We ran HSE03 on C substituting for B (3-fold site) in Nb3B4 in C2/m (1 in 20) and found that its N(E) within ~0.4 eV of EF is 0.276 states/eV per atom.

When Ir₅RhAl₆(010) surface in Cmmm (12.7 Å film) is calculated with r2SCAN+SOC, the computed E_gap is 0.00 eV.

We ran DFT-r2SCAN on a neutral Liᵢ center in ordered Cd₀.₅Zn₀.₅In₂O₄ in C2/m (28-atom cell) and found that its maximum host-atom displacement is 0.492 Å.

We ran DFT-HSE06 on B substituting for Ga (site 2 of 2) in CaGa4O7 in C2/c (1 in 16) and found that its unit-cell parameter a is 13.09 Å, its b lattice parameter is 9.041 Å, its lattice constant c is 5.553 Å, its mean dopant-site bond length (CN = 4) is 1.511 Å and its change in cell volume per atom is -2.855 %.

We ran DFT-r2SCAN on the (100) surface of ZrPS in P4/nmm (3.6 Å film) and found that its γ_surf is 0.73 J/m².

When the (010) surface of MgZn6Ga2 in Immm (14.9 Å film) is calculated with DFT-r2SCAN, the N(E) within ~0.2 eV of EF is 0.278 states/eV per atom.

We ran DFT-HSE06 on a La_Y center in Y₂ScAlO₆ in P2₁/c (1 in 8) and found that its computed maximum gap around the Fermi energy is 6.324 eV and its computed E_LUMO − E_HOMO is 6.324 eV.

We ran r2SCAN+rVV10 on a Pt_Ni center in IrNi in R-3m (1 in 16) and found that its N(E) within ~0.4 eV of EF is 1.337 states/eV per atom.

When ScInGaCrO₆ in R3 is calculated with AK13, the reciprocal of the direction-averaged inverse hole effective mass is 4.546 m0 and the max. atomic spin moment ms is 2.936 μ_B.

We ran DFT-r2SCAN on the (010) surface of Au2Cu in Pnma (6.0 Å film) and found that its work function φ is 4.99 eV.

When Sc₃CoCu₂(110) surface in P4/mmm (8.9 Å film) is calculated with PET-OMat-S (machine-learned potential), the γ_surf is 1.19 J/m².

When a freestanding sheet of TiCr₃Te₈ in R-3m (1 layer) is calculated with rev-vdW-DF2, the formation energy per atom is -0.18 eV/atom.